Within G0W0@ωB97X-D3(BJ)//ωB97X-D3(BJ), gaseous SiI(OMe)2 (name: iododimethoxosilicon) (remark: not checked against measurements) is found to have a binding energy of occupied level 1 (counted from the highest, with levels of like energy grouped) of 8.1 eV, a binding energy of occupied level 2 (counted from the highest, with levels of like energy grouped) of 9.9 eV, a binding energy of occupied level 3 (counted from the highest, with levels of like energy grouped) of 10.0 eV, a binding energy of occupied level 4 (counted from the highest, with levels of like energy grouped) of 11.2 eV, a binding energy of occupied level 5 (counted from the highest, with levels of like energy grouped) of 11.3 eV and a binding energy of occupied level 6 (counted from the highest, with levels of like energy grouped) of 11.6 eV.

ClF₃ on the fully Si–H terminated Si(110) surface (coverage 0.80 per nm², reacted: split into Cl (on Si) and 3 × F (on Si), 3 Cl-F bonds opened) was studied in RPBE-D3//r2SCAN+rVV10 (remark: not checked against measurements; other products may be lower), where its reactive adsorption energy from the gas (negative if exothermic) equals -9.97 eV.

Within r²SCAN, charge-compensated Ga/Sc co-doped polar orthorhombic Hf₀.₅Zr₀.₅O₂ (Pca2_1) with Ga on 3.12% and Sc on 3.12% of cation sites and vacancies on 1.56% of O sites (stress-free, one Hf₁₅Zr₁₅GaScO₆₃ SQS, monodomain, 1 = long axis, 3 = polarization direction with fluorite as the nonpolar reference) (remark: not checked against measurements) is found to have a piezoelectric constant d33 of -1.3 pm/V, a piezoelectric constant d31 of -3.8 pm/V, a piezoelectric constant d32 of -2.2 pm/V, a piezoelectric constant d15 of -3.5 pm/V, a piezoelectric constant d24 of 9.4 pm/V and a piezoelectric constant d33,f of a clamped film (along c) of -2.96 pm/V.

Within r²SCAN, F on O's site next to Si on Hf's site in HfSiO4 (I41/amd) (charge -1) (remark: such values missed their lab check) is found to have an initial-state O 1s binding-energy shift from the perfect crystal (one atom 3.1 Å from the defect's centre) of 0.12 eV, an initial-state O 1s binding-energy shift from the perfect crystal (one atom 3.3 Å from the defect's centre) of -0.14 eV, an initial-state O 1s binding-energy shift from the perfect crystal (one atom 3.4 Å from the defect's centre) of -0.15 eV, an initial-state O 1s binding-energy shift from the perfect crystal (one atom 3.6 Å from the defect's centre) of 0.01 eV and an initial-state O 1s binding-energy shift from the perfect crystal (mean over 2 atoms 3.7 Å from the defect's centre) of -0.03 eV.